Calculated properties

At the HSE06 level, Ge substituting for Ga in Ca3Ir2Ga in R-3c (1 in 4) shows an energy of substitution of -0.4 eV.